{"formula": "PtPd", "case": "film, in (100) orientation,, approximately 9 Å thick, {111} in cubic notation, with cobalt replacing the outermost palladium", "xc": "PBE", "average distance from each atom to its closest neighbor [angstrom]": 2.648, "thickness d from the bottommost to the topmost atom [angstrom]": 6.764, "dNN between a substituted site and the rest of the film [angstrom]": 2.603}
{"formula": "CsCl-type CoFe", "case": "(110) slab, 4.0 Å slab", "xc": "PBE", "average distance from each atom to its closest neighbor [angstrom]": 2.365, "separation of the film's two opposite outermost atomic planes [angstrom]": 2.007, "smallest interatomic separation [angstrom]": 2.365}
{"formula": "AuNiPdSn", "sg": "P3m1, no. 156", "case": "(11-20) slab, 8.0 Å slab", "xc": "PBEsol", "average distance from each atom to its closest neighbor [angstrom]": 2.502, "separation of the film's two opposite outermost atomic planes [angstrom]": 6.387, "smallest interatomic separation [angstrom]": 2.475}
{"formula": "In4Ga2Se5S", "sg": "Cm, no. 8", "case": "ultrathin sheet, layer count 1", "xc": "PBE+D3(BJ)", "average distance from each atom to its closest neighbor [angstrom]": 2.531, "thickness d from the bottommost to the topmost atom [angstrom]": 5.369, "unit-cell parameter a [angstrom]": 3.905, "lattice parameter b [angstrom]": 20.30}
{"formula": "orthorhombic molybdenum hemicarbide", "case": "(001) slab, 5.2 Å slab", "xc": "PBE", "average distance from each atom to its closest neighbor [angstrom]": 2.043, "separation of the film's two opposite outermost atomic planes [angstrom]": 3.357, "smallest interatomic separation [angstrom]": 2.037}
{"formula": "InGaO3", "sg": "R-3", "case": "(0001) surface, 9.4 Å film", "xc": "PBEsol", "average distance from each atom to its closest neighbor [angstrom]": 1.986, "separation of the film's two opposite outermost atomic planes [angstrom]": 7.196, "smallest interatomic separation [angstrom]": 1.907}
{"formula": "Co2NiSi6", "sg": "Immm, no. 71", "case": "(100) slab, 3.8 Å slab", "xc": "PBE", "average distance from each atom to its closest neighbor [angstrom]": 2.298, "separation of the film's two opposite outermost atomic planes [angstrom]": 2.142, "smallest interatomic separation [angstrom]": 2.288}
{"formula": "Ge4Te3Se", "case": "sheet", "xc": "PBE", "average distance from each atom to its closest neighbor [angstrom]": 2.656, "thickness d from the bottommost to the topmost atom [angstrom]": 3.082, "unit-cell parameter a [angstrom]": 8.364, "lattice parameter b [angstrom]": 8.707, "average distance from Se to its 3 nearest neighbors [angstrom]": 2.607, "average distance from Te to its 3 nearest neighbors [angstrom]": 2.835}
{"formula": "NbNO", "sg": "I41md", "case": "(110) surface, 8.4 Å film", "xc": "PBE", "average distance from each atom to its closest neighbor [angstrom]": 1.876, "separation of the film's two opposite outermost atomic planes [angstrom]": 7.263, "smallest interatomic separation [angstrom]": 1.840}
{"formula": "MgCdZnO3", "sg": "P3m1", "case": "(11-20) surface, 10.1 Å film", "xc": "PBE", "average distance from each atom to its closest neighbor [angstrom]": 1.988, "separation of the film's two opposite outermost atomic planes [angstrom]": 9.048, "smallest interatomic separation [angstrom]": 1.862}
{"formula": "Ga6TeSe2S3", "case": "ultrathin sheet", "xc": "PBE", "average distance from each atom to its closest neighbor [angstrom]": 2.458, "thickness d from the bottommost to the topmost atom [angstrom]": 4.938, "unit-cell parameter a [angstrom]": 6.553, "average distance from Se to its 3 nearest neighbors [angstrom]": 2.472, "average distance from Te to its 3 nearest neighbors [angstrom]": 2.650}
{"formula": "tantalum diantimonide", "sg": "C2/m, no. 12", "case": "(001) slab, 21.4 Å slab", "xc": "PBEsol", "average distance from each atom to its closest neighbor [angstrom]": 2.825, "separation of the film's two opposite outermost atomic planes [angstrom]": 19.79, "smallest interatomic separation [angstrom]": 2.782}
{"formula": "PtFe", "sg": "R-3m", "case": "(10-10) surface, 3.9 Å film", "xc": "PBE", "average distance from each atom to its closest neighbor [angstrom]": 2.527, "separation of the film's two opposite outermost atomic planes [angstrom]": 2.972, "smallest interatomic separation [angstrom]": 2.363}
{"formula": "CsInI2", "sg": "P-3m1, no. 164", "case": "(10-10) slab, 17.9 Å slab", "xc": "PBE", "average distance from each atom to its closest neighbor [angstrom]": 3.496, "separation of the film's two opposite outermost atomic planes [angstrom]": 15.59, "smallest interatomic separation [angstrom]": 3.267}
{"formula": "Al2NP", "sg": "P3m1", "case": "(11-20) surface, 5.2 Å film", "xc": "r2SCAN", "average distance from each atom to its closest neighbor [angstrom]": 1.957, "separation of the film's two opposite outermost atomic planes [angstrom]": 4.300, "smallest interatomic separation [angstrom]": 1.798}
{"formula": "frohbergite (iron ditelluride)", "case": "(010) slab, 6.2 Å slab", "xc": "PBEsol", "remark": "doubtful", "average distance from each atom to its closest neighbor [angstrom]": 2.461, "separation of the film's two opposite outermost atomic planes [angstrom]": 4.992, "smallest interatomic separation [angstrom]": 2.428}
{"formula": "ReSTe", "sg": "R3m, no. 160", "case": "ultrathin sheet, layer count 1", "xc": "PBE+D3(BJ)", "average distance from each atom to its closest neighbor [angstrom]": 2.510, "thickness d from the bottommost to the topmost atom [angstrom]": 3.574, "unit-cell parameter a [angstrom]": 3.209}
{"formula": "YScN2", "case": "film, in (100) orientation,, approximately 8 Å thick, {110} in cubic notation, with indium replacing the outermost yttrium", "xc": "PBE", "average distance from each atom to its closest neighbor [angstrom]": 2.182, "thickness d from the bottommost to the topmost atom [angstrom]": 6.595, "dNN between a substituted site and the rest of the film [angstrom]": 2.170}
{"formula": "zinc(II) chloride", "sg": "Pna21, no. 33", "case": "(100) slab, 9.6 Å slab", "xc": "PBEsol", "average distance from each atom to its closest neighbor [angstrom]": 2.196, "separation of the film's two opposite outermost atomic planes [angstrom]": 7.835, "smallest interatomic separation [angstrom]": 2.132}
{"formula": "L10 AgAu", "sg": "P4/mmm, no. 123", "xc": "PBE", "remark": "doubtful", "average distance from each atom to its closest neighbor [angstrom]": 2.909}
{"formula": "NiAs-type chromium(II) telluride", "case": "(11-20) slab, 8.1 Å slab", "xc": "PBEsol", "average distance from each atom to its closest neighbor [angstrom]": 2.693, "separation of the film's two opposite outermost atomic planes [angstrom]": 6.371, "smallest interatomic separation [angstrom]": 2.667}
{"formula": "CsCNS", "sg": "Pnma, no. 62", "case": "(100) slab, 12.3 Å slab", "xc": "r2SCAN", "average distance from each atom to its closest neighbor [angstrom]": 1.791, "separation of the film's two opposite outermost atomic planes [angstrom]": 11.66, "smallest interatomic separation [angstrom]": 1.184}
{"formula": "Li3Bi", "sg": "P63/mmc", "case": "(0001) surface, 12.7 Å film", "xc": "PBEsol", "average distance from each atom to its closest neighbor [angstrom]": 2.726, "separation of the film's two opposite outermost atomic planes [angstrom]": 10.92, "smallest interatomic separation [angstrom]": 2.641}
{"formula": "NaAlSi", "sg": "P4/nmm, no. 129", "case": "(100) slab, 6.1 Å slab", "xc": "LDA", "average distance from each atom to its closest neighbor [angstrom]": 2.675, "separation of the film's two opposite outermost atomic planes [angstrom]": 4.356, "smallest interatomic separation [angstrom]": 2.423}